Compound, System, Functional, Remark, Atoms-in-molecules (AIM) charge of the reacting O atom at the transition state [e], Atoms-in-molecules (AIM) charge of the reacting Ru atom at the transition state [e], Atoms-in-molecules (AIM) charge of the reacting C atom at the transition state [e]
a-SiO2 with an OH site density of 4.1 sites/nm², "reaction [C4H11O2Si]* + Ru(tmm)(CO)3 → [C4H11O2Si]Ru(tmm)(CO)2* + CO (Ru(tmm)(CO)3 = tricarbonyl(trimethylenemethane)ruthenium) at a full inhibitor layer of butyltrihydroxysilane (bound by Si(nBu)(OH)3 + H* → SiC4H11O2* + H2O; 2.8 per nm²), in-plane cell area 1.45 nm²", r²SCAN+rVV10, an unconfirmed saddle; one patch of a glass that a learned potential made; the slab has a lower form, -1.48, 0.88, 1.14